HISS gives Cd_Zn in CaZn2GaAl (space group I-4m2) (1 out of 10) a density of states within about 0.4 eV of the Fermi level of 0.284 states/eV per atom.